{"compound": "GaInAlBAs4", "space_group": "Pm", "method": "PBEsol+D4", "bulk modulus [GPa]": 78}
{"compound": "Ru3V", "space_group": "Pm-3m", "method": "MACE-MPA-0 (machine-learned potential)", "bulk modulus [GPa]": 262}
{"compound": "Al9Mo2Ti", "space_group": "Fmmm", "method": "DFT-HSE06", "bulk modulus [GPa]": 140}
{"compound": "Au4ZnSc", "space_group": "Cmmm", "method": "DFT-PBEsol", "bulk modulus [GPa]": 139}